Computed values

gaseous WF5(SMe), name: pentafluoro(methanethiolato)tungsten / r²SCAN-D4//ωB97X-D3(BJ) (remark: not checked against measurements) / VIE: 10.18 eV / adiabatic ionization energy (AIE): 9.33 eV / E(neutral) − E(anion) with both at the neutral equilibrium geometry: 2.23 eV / adiabatic EA: 2.78 eV / vertical photodetachment energy of the anion: 3.08 eV
gaseous BeO, name: beryllium monoxide / ωB97M-V//ωB97X-D3(BJ) (remark: not checked against measurements) / VIE: 9.96 eV / adiabatic ionization energy (AIE): 9.75 eV / E(neutral) − E(anion) with both at the neutral equilibrium geometry: 2.01 eV / adiabatic EA: 2.05 eV / vertical photodetachment energy of the anion: 2.08 eV